Simulation summary

Q: What does DFT-r2SCAN give for Ar migration by the interstitial mechanism in RhSi (Pnma) (at rest Ar takes a site of Si and pushes that atom out) (remark: not checked against measurements; the small cell strains the interstitial, raising its energy; the small cell strains the saddle, raising its energy; a lower path may have been missed)?
A: The migration barrier for diffusion along [010] (without zero-point energy) is 1.51 eV and the migration barrier for diffusion along [010] (with zero-point energy) is 1.50 eV.